DFT results

bare Ru(0001), reaction tBuCOOH → O2CtBu* + H* (by O-H scission; tBuCOOH = pivalic acid), 1.01 nm² cell | r2SCAN+rVV10 | d_TS(O–H) of the bond cleaved in the reaction 1.26 Å | lower limit on the imaginary-mode wavenumber at the TS 1131 cm^-1 | zero-point energy correction to the transition-state energy relative to the separated reactants -0.20 eV
pristine Cu(111), reaction PhCOOH → C7H5O2* + H* (by O-H scission; PhCOOH = benzoic acid), 0.88 nm² surface unit cell | r2SCAN+rVV10 | d_TS(O–H) of the bond cleaved in the reaction 1.41 Å | lower limit on the imaginary-mode wavenumber at the TS 1211 cm^-1 | zero-point energy correction to the transition-state energy relative to the separated reactants -0.24 eV